Q: What does r2SCAN+rVV10 give for the etch step (*O)3Si(OH) + HF(g) → (*O)2SiF(OH) + *OH (HF breaking the Si-O back bond) on a-SiO$_{2}$ (1.4 free OH nm⁻²) (at the Si that starts bonded to O at 1.62, O at 1.63, O at 1.65 and O at 1.66 Å, whose 1.66 Å bond breaks, 1.45 nm² cell) (remark: not checked against measurements; one patch of a glass that a learned potential made; one site of one small amorphous model; the surface is metastable, as it has a lower form)?
A: The adsorption energy before reaction (negative if bound) is -0.49 eV.